{"formula": "monoclinic PbBiVO5", "sg": "C2/m", "xc": "r²SCAN", "E_form [eV per atom]": -1.94}
{"formula": "hexagonal LiAlO2", "sg": "P63mc", "xc": "r²SCAN", "E_form [eV per atom]": -2.93, "experiment": "LiAlO2 (γ, P41212): formation enthalpy -1188.7 kJ/mol (298.15 K, solution calorimetry)"}
{"formula": "Ca2HoBiO6", "sg": "R3", "xc": "r²SCAN", "E_form [eV per atom]": -2.68}
{"formula": "Hf4N5", "sg": "C2/m", "xc": "r²SCAN", "E_form [eV per atom]": -1.90}
{"formula": "Sn4TeBr6", "sg": "Cm", "xc": "r2SCAN+rVV10", "E_form [eV per atom]": -0.70}
{"formula": "orthorhombic RbKPdTe2", "sg": "Imm2", "xc": "r2SCAN+rVV10", "E_form [eV per atom]": -0.93}
{"formula": "cubic ScRu2Zn", "sg": "Fm-3m", "xc": "GGA-PBEsol", "E_form [eV per atom]": -0.14}
{"formula": "rhombohedral InCrO3", "sg": "R-3", "xc": "r2SCAN+U+rVV10", "E_form [eV per atom]": -2.12}
{"formula": "tetragonal YOsGe3", "sg": "I4mm", "xc": "LDA", "E_form [eV per atom]": -0.45}
{"formula": "monoclinic Au2(SO4)3", "sg": "Cc", "xc": "r2SCAN+rVV10", "E_form [eV per atom]": -0.92}
{"formula": "BiO(NO3)", "sg": "Cm", "xc": "r2SCAN+rVV10", "E_form [eV per atom]": -0.70}
{"formula": "cubic Rb3CuI4", "sg": "I-43m", "case": "nonmagnetic calculation", "xc": "r2SCAN+rVV10", "E_form [eV per atom]": -1.28}